Crystal  Symmetry  Case  Method  Remark  Formation enthalpy [eV atom⁻¹]
tetragonal CoFe3Pt4  P4/mmm  -  r2SCAN  -  -0.29
monoclinic AlInN3Sc  C2/c  -  TM  doubtful: it includes the strain energy of another functional's geometry  -0.95
cubic AgMgPdY  F-43m  -  LDA  doubtful: it includes the strain energy of another functional's geometry  -0.55
hexagonal SSeTlY  P6_3mc  -  HSE06  -  -1.62
hexagonal Ge3La2Mg6  P-62m  -  HSE06  doubtful: it includes the strain energy of another functional's geometry  -0.49
Y2ScN3  Immm  -  MS-PBEl  doubtful: it includes the strain energy of another functional's geometry  -1.72
monoclinic S8Sn2TaTi  P2/m  -  MACE-MPA-0 (machine-learned potential)  doubtful: it includes the strain energy of another functional's geometry  -0.73
monoclinic CdI2O2Pb2  C2/m  2D form, 1 layer  HSE06  doubtful: it includes the strain energy of another functional's geometry  -0.99
Hf3Zr2C2N3  R3m  -  PBEsol  -  -1.58
orthorhombic Co3IrTi2  Pmn2_1  -  HSE06  doubtful: it relaxed to a cell whose proportions differ from the given one's by over 8%  -0.17
monoclinic Hf2Se3Te3  Pm  -  HSE06+D3(BJ)  -  -0.98
rhombohedral Li2Na2P2Sr  R-3m  -  r2SCAN+D3(BJ)-ATM  -  -0.85